{"formula": "TiSn4O6", "sg": "No. 114", "xc": "PBEsol", "ΔHf [eV/atom]": -1.78}
{"formula": "V5Si12", "sg": "No. 5", "case": "(0 0 1) surface", "xc": "r²SCAN", "remark": "perhaps lowered by a distortion", "surface energy γ [J m-2]": 0.50}
{"formula": "GeAs2O7", "sg": "P-1", "xc": "r2SCAN+rVV10", "density ρ [g/cc]": 4.32, "signed distance to the hull of all other phases (positive above) [meV per atom]": 8, "cohesive energy [eV/atom]": 4.46}
{"formula": "Cd7Sb2Te4", "sg": "No. 15", "case": "(1 1 0) surface", "xc": "r2SCAN+rVV10", "remark": "perhaps lowered by a distortion", "surface energy γ [J m-2]": 0.42}
{"formula": "Ba2ScTeO6", "sg": "No. 225", "xc": "r²SCAN", "bulk modulus K [GPa]": 143}
{"formula": "Cu4CdZnGe2O8", "sg": "No. 13", "case": "(0 0 1) surface", "xc": "r²SCAN", "IP [eV]": 4.74}
{"formula": "Ag2MgSiS4", "sg": "I-4", "xc": "r²SCAN", "net magnetization [Bohr magnetons per atom]": 0.00}
{"formula": "GaVI3", "sg": "Cmcm", "xc": "r2SCAN+rVV10, without spin-orbit coupling, averaged at 300 K, over all directions", "direction-averaged hole mass [m₀]": 1.94}
{"formula": "Sr2CaF6", "sg": "No. 164", "xc": "HSE06", "theoretical VBM–CBM gap [eV]": 9.02}
{"formula": "GeSi4C5", "sg": "P21", "case": "(10-1) surface", "xc": "r²SCAN", "surface energy γ [J m-2]": 2.65}
{"formula": "YBiTe3", "sg": "No. 160", "xc": "r2SCAN+rVV10", "net magnetization [Bohr magnetons per atom]": 0.00}
{"formula": "ZrMnSi", "sg": "P-62m", "xc": "r²SCAN", "bulk modulus K [GPa]": 129}